Calculated properties

Calculations on the amorphous Ti<sub>0.8</sub>Al<sub>0.2</sub>O<sub>1.9</sub>/4H-SiC interface with dielectric-dependent PBE0 (remark: a learned potential made the glass) yield a theoretical insulator gap of 4.718 eV. With r²SCAN+rVV10, we obtain for a film of ZrO<sub>2</sub>(101) (P4<sub>2</sub>/nmc) on Bi<sub>2</sub>Se<sub>3</sub>(0001) (R-3m) a work of separation of 0.30 J/m², a shortest distance across of 3.10 Å and an interface dipole of 0.14 eV. With r2SCAN, we obtain for an YSb contact on Ge(100) an interface energy of 0.85 J/m². With r2SCAN, we obtain for amorphous HfO<sub>2</sub> with a crystalline Mo<sub>3</sub>Ti metal gate (remark: a learned potential made the glass) a work function of the parted electrode of 4.503 eV and a unrelaxed work of separation of 2.827 J/m².